{"compound": "cubic intermetallic Cr2Os", "space_group": "Fd-3m, no. 227", "method": "LAK", "remark": "doubtful: it includes the strain energy of another functional's geometry", "energy of formation [eV/atom]": 0.42}
{"compound": "tetragonal intermetallic VMn2", "space_group": "I4/mmm, no. 139", "method": "DFT-PBEsol", "density of states within about 0.2 eV of the Fermi level [states/eV per atom]": 1.135, "mean Fermi velocity [10⁵ m/s]": 3.171}
{"compound": "tetragonal intermetallic MnPd4CuGa2", "space_group": "P4/mmm, no. 123", "system": "P = 6 GPa", "method": "DFT-r2SCAN", "net moment [μB/atom]": 0.00}
{"compound": "Fe3Cu5", "space_group": "P2/m", "method": "DFT-r2SCAN", "volume [Å³/atom]": 11.9}